Calculated properties

When orthorhombic YWN$_{2}$ (Pnma, #62) is calculated with r2SCAN+rVV10, the density is 10.50 g/cc, the decomposition energy ΔE$_{d}$ (compound minus competing phases) is -36 meV per atom, the atomisation energy per atom is 6.90 eV/atom and the D(E$_{F}$) is 0.06 per eV per atom.
When orthorhombic Ca$_{2}$Ga$_{3}$Ge (Pmm2, #25) is calculated with DFT-r2SCAN, the K$_{0}$ is 56 GPa.
We ran Boltzmann equation in r2SCAN+U, with Rb's mass set to 39.1 on Rb2NaCuF6 (Fm-3m) (temperature: 300, mass of: Rb, mass: 39.1) (remark: without scattering by spins) and found that its average lattice thermal conductivity at 300 K (BTE, r2SCAN+U) with the atomic mass of one element changed is 2.48 W/(m·K), its lattice thermal conductivity along the most conductive direction at 300 K from the Boltzmann transport equation (r2SCAN+U, atomic mass of one element changed) is 2.48 W/(m·K), its lattice thermal conductivity along the least conductive direction at 300 K (BTE, r2SCAN+U, atomic mass of one element modified) is 2.48 W/(m·K), its κ$_{L}$,max/κ$_{L}$,min at 300 K with the mass of one element modified (r²SCAN+U, BTE) is 1.00, its mean lattice thermal conductivity κ$_{l}$ at 300 K with all elements monoisotopic and one assigned a different mass (Boltzmann transport, r2SCAN with a Hubbard U) is 2.49 W/(m·K) and its κ$_{lat}$(300 K) along the a axis from the BTE with r2SCAN+U force constants and mass substitution on one element is 2.48 W/(m·K).
We ran r2SCAN+rVV10 on hexagonal Te$_{2}$Se (P6$_{3}$mc, #186) and found that its magnetic moment per atom is 0.00 μB/atom.
When epsilon-Ag$_{3}$Sn is calculated with phonons alone in r2SCAN, at 300 K, the electronic mean free path ℓ at T = 300 K calculated with r²SCAN is 13.5 nm.
We ran r2SCAN+rVV10 on the (201) surface of ScPtGe (Pnma) and found that its E$_{surf}$ is 1.72 J/m^2.
When triclinic In$_{3}$AsTe$_{6}$ (P-1, #2) is calculated with r2SCAN+rVV10, the K$_{0}$ is 24 GPa.
We ran DFT-r2SCAN on monoclinic Ca$_{4}$Nb$_{25}$O$_{40}$ (P2/m, #10) and found that its polarization contrast in reflectance at 633 nm is 17 points, its mean imaginary relative permittivity ε″ due to interband transitions in the 800–2500 nm range is 8.0, its ⟨σ$_{abs}$⟩/V over the 700–1350 nm band for a small sphere in H₂O is 5.9 μm² per μm³ and its ⟨σ$_{abs}$⟩/V over the 400–700 nm band for a small sphere in H₂O is 17.5 μm² per μm³.